| formula | symmetry | functional | result |
|---|---|---|---|
| strontium molybdate(IV) (SrMoO3) | No. 12 | r2SCAN+U | nearest neighbours (Mo–O) 1.98 Å; nearest neighbours (Sr–O) 2.52 Å |
| NaNpO2(CO3) | No. 31 | DFT-r2SCAN | nearest neighbours (C–O) 1.27 Å; nearest neighbours (Np–O) 1.82 Å; nearest neighbours (Na–O) 2.35 Å |
| PdV2O6 | No. 15 | DFT-r2SCAN | nearest neighbours (V–O) 1.66 Å; nearest neighbours (Pd–O) 1.97 Å |
| EuIrP | No. 198 | DFT-r2SCAN | nearest neighbours (Ir–P) 2.27 Å; nearest neighbours (Eu–P) 3.02 Å |
| Hg4TeSe3 | No. 31 | r2SCAN+rVV10 | nearest neighbours (Hg–Se) 2.66 Å; nearest neighbours (Hg–Te) 2.80 Å |
| LaAu2(SO4)4 | C2/m | DFT-r2SCAN | nearest neighbours (S–O) 1.45 Å; nearest neighbours (Au–O) 2.00 Å; nearest neighbours (La–O) 2.50 Å |
| Ni4TiGeO8 | No. 216 | r2SCAN+U | nearest neighbours (Ge–O) 1.79 Å; nearest neighbours (Ti–O) 1.83 Å; nearest neighbours (Ni–O) 2.05 Å |
| zirconium carbosulfide MAX phase | - | DFT-r2SCAN | nearest neighbours (Zr–C) 2.33 Å; nearest neighbours (Zr–S) 2.69 Å |
| BaUSi2O8 | Cmcm | DFT-r2SCAN | nearest neighbours (Si–O) 1.60 Å; nearest neighbours (U–O) 1.81 Å; nearest neighbours (Ba–O) 2.91 Å |
| MnThSe3 | No. 63 | DFT-r2SCAN | nearest neighbours (Mn–Se) 2.56 Å; nearest neighbours (Th–Se) 2.94 Å |
| SnSb4Se7 | P-3m1 | r2SCAN+rVV10 | nearest neighbours (Sb–Se) 2.79 Å; nearest neighbours (Sn–Se) 2.95 Å |
| Ba3NpF10 | No. 63 | DFT-r2SCAN | nearest neighbours (Np–F) 2.19 Å; nearest neighbours (Ba–F) 2.63 Å |
| Li6CuB4O10 | No. 2 | DFT-r2SCAN | nearest neighbours (B–O) 1.34 Å; nearest neighbours (Li–O) 1.89 Å; nearest neighbours (Cu–O) 1.94 Å |
| Na5NiO2S | No. 123 | DFT-r2SCAN | nearest neighbours (Ni–O) 1.76 Å; nearest neighbours (Na–O) 2.25 Å; nearest neighbours (Na–S) 3.00 Å |
| LuNbO4 | P2/c | DFT-r2SCAN | nearest neighbours (Nb–O) 1.86 Å; nearest neighbours (Lu–O) 2.27 Å |
| KSbB2O6 | No. 9 | DFT-r2SCAN | nearest neighbours (B–O) 1.35 Å; nearest neighbours (Sb–O) 1.95 Å; nearest neighbours (K–O) 2.69 Å |